{"compound": "IrSbP", "space_group": "P21/c", "system": "+3% biaxial strain in the (001) plane", "method": "DFT-PBEsol", "remark": "doubtful", "ε_∞ (isotropic average)": 21.51, "long-wavelength refractive index n_∞ averaged over polarisation directions": 4.638}
{"compound": "orthorhombic InLaO3", "space_group": "Pnma", "system": "uniaxial [100] strain of -1.5%", "method": "r2SCAN+D4", "ε_∞ (isotropic average)": 4.472, "long-wavelength refractive index n_∞ averaged over polarisation directions": 2.115}
{"compound": "B2CS", "space_group": "I-42d", "method": "DFT-PBEsol", "remark": "doubtful", "ε_∞ (isotropic average)": 7.915, "long-wavelength refractive index n_∞ averaged over polarisation directions": 2.813}
{"compound": "MgO", "space_group": "P3m1", "system": "+1.2% shear strain between [1-100] and [11-20]", "experiment": "unstrained MgO (Fm-3m): refractive index 1.74 (at 589 nm); unstrained MgO (phase not stated): electronic permittivity 2.95 (optical frequencies)", "method": "r2SCAN+D4", "ε_∞ (isotropic average)": 2.831, "long-wavelength refractive index n_∞ averaged over polarisation directions": 1.683}
{"compound": "ordered CsCuTe0.25Se0.75", "space_group": "Cm", "method": "DFT-PBEsol", "ε_∞ (isotropic average)": 4.680, "long-wavelength refractive index n_∞ averaged over polarisation directions": 2.163}
{"compound": "Br3Cs2F6Rb", "space_group": "C2/m", "method": "DFT-PBEsol", "ε_∞ (isotropic average)": 2.195, "long-wavelength refractive index n_∞ averaged over polarisation directions": 1.482}
{"compound": "ordered AlP0.8Sb0.2", "space_group": "Cm", "method": "DFT-PBEsol", "remark": "doubtful", "ε_∞ (isotropic average)": 9.253, "long-wavelength refractive index n_∞ averaged over polarisation directions": 3.042}
{"compound": "GaH5Sr", "space_group": "P2_1", "method": "AK13", "ε_∞ (isotropic average)": 3.166, "long-wavelength refractive index n_∞ averaged over polarisation directions": 1.779}